Simulation summary

r2SCAN+D3(BJ) gives LiSiGeAs3 in Cc (remark: doubtful: it includes the strain energy of another functional's geometry) an energy of mixing from LiGe2As3 and LiSi2As3 in the Imm2 structure of -1.592 meV/atom.